First-principles data

Calculations on Ba$_2$Cu$_3$O$_5$ [Immm, #71] with HISS yield a density of states within about 0.2 eV of the Fermi level of 0.199 states/eV per atom.
Calculations on a neutral N vacancy (site 7 of 8) in ScIn6GaN8 [Pm] (32-atom cell, from the pure elements) with GGA-PBEsol yield a formation energy of 2.1 eV.
With r²SCAN, we obtain for Hf substituting for Yb in YbAu2 [I4/mmm] (1 in 9) a lattice constant a of 3.695 Å, a lattice constant c of 8.998 Å, a mean distance from the doped site to its 10 nearest neighbours of 2.930 Å and a change in volume per atom of -1.699 %.
Calculations on zinc at the gallium position in AgGaSTe [Cc, #9] (1 in 8) with r²SCAN yield a lattice constant a of 8.554 Å, a lattice constant b of 8.574 Å, a lattice constant c of 6.908 Å, a mean distance from the doped site to its 4 nearest neighbours of 2.483 Å and a change in volume per atom of -0.325 %.
With r²SCAN, we obtain for Zr$_3$Pt$_3$Al$_2$Ga [Amm2, #38] (remark: doubtful: it relaxed to a cell whose proportions differ from the given one's by over 8%) a density of states within about 0.4 eV of the Fermi level of 0.549 states/eV per atom and an energy of mixing from ZrPtGa and ZrPtAl in the P-62m structure of 1.290 meV/atom.
Calculations on a neutral In interstitial in In3Se2S2 [R3m] (28-atom cell) with vdW-DF2 yield a density of states within about 0.4 eV of the Fermi level of 0.191 states/eV per atom.
With SevenNet-0 (machine-learned potential), we obtain for the (110) surface of IrRh3 [Pmmm] (4.4 Å film) a surface energy of 1.4 J/m².
Calculations on the (001) surface of AgCu3In [P-1] (12.1 Å film) with r²SCAN yield a density of states within about 0.2 eV of the Fermi level of 0.364 states/eV per atom.
Calculations on a (010) film of BaSr2FeO5 (about 12 Å thick (on the ordered crystal's own axes)) with vdW-DF-cx yield a largest spin moment on one atom of 3.554 μB.
With r2SCAN+D3(BJ)-ATM+SOC, we obtain for niobium at the hafnium position in Ba$_2$LaHfO$_6$ [C2/m, #12] (1 in 4) a density of states within about 0.4 eV of the Fermi level of 0.780 states/eV per atom.
With r²SCAN, we obtain for fluorine at the chlorine position in a sheet of OsO$_2$Cl$_2$ (1 in 8) (remark: doubtful) a largest spin moment on one atom of 0.531 μB.
With rev-vdW-DF2, we obtain for Ti$_5$Ru$_4$Pd [P4/mmm, #123] (remark: doubtful: it includes the strain energy of another functional's geometry) a formation energy of -0.7 eV per atom.
Calculations on the (101) surface of Nb2Rh [I4/mcm] (4.0 Å film) with HSE yield a density of states within about 0.2 eV of the Fermi level of 0.793 states/eV per atom.
With DFT-LDA, we obtain for a neutral sodium monovacancy in NaTi$_2$O$_4$ [Fd-3m, #227] (28-atom cell) a density of states within about 0.4 eV of the Fermi level of 0.317 states/eV per atom.
With PET-OMat-S (machine-learned potential), we obtain for Rh3CrAs4 [Pm] a volume of 16 Å³ per atom.
With optB88-vdW, we obtain for the La$_2$RuSi(11-20) surface [R3m, #160] (6.3 Å film) a density of states within about 0.2 eV of the Fermi level of 0.869 states/eV per atom.